a single Pb adatom on Cu(110) by transition-state theory on PBEsol with r2SCAN+rVV10's prefactor (remark: the same calculation in r2SCAN+rVV10 missed its lab check on barriers) → per-path rate constant for hopping in the direction with the second-lowest barrier at 25 °C 7.6e-07 s⁻¹, per-path rate constant for hopping in the direction with the second-lowest barrier at 100 °C 0.0036 s⁻¹, per-path rate constant for hopping in the direction with the second-lowest barrier at 250 °C 56 s⁻¹, per-path rate constant for hopping in the direction with the second-lowest barrier at 400 °C 12000 s⁻¹